Simulation summary

1. HfCoAl (P-62m), (10-10) facet, 5.9 Å film: DFT-r2SCAN surface energy 2.41 J/m²
2. Na2LiScCl6 (R3), neutral Cl vacancy (site 1 of 2), 40-atom cell, from the pure elements: DFT-r2SCAN defect formation energy 4.43 eV
3. CaLa2HfO6 (R3), V substituting for Hf, 1 in 4: WC (remark: doubtful) calculated widest gap near the Fermi level 2.410 eV
4. Ta2Te3, nanosheet: DFT-PBEsol work function 4.34 eV
5. Ir4Cu3Ni (Fmm2): PET-OMat-S (machine-learned potential) energy of formation 0.07 eV per atom
6. BaPd2SnSb (P21/m), (010) facet, 4.7 Å film: DFT-HSE06 work function 3.66 eV
7. Hg7BiO8 (P1), middle pair: optPBE-vdW (remark: doubtful: it includes the strain energy of another functional's geometry) interaction energy of the pair (negative for attraction) -0.487 eV
8. IrNi (R-3m), (10-10) surface, 6.1 Å film: rev-vdW-DF2 (remark: doubtful: it includes the strain energy of another functional's geometry) surface energy 2.83 J/m²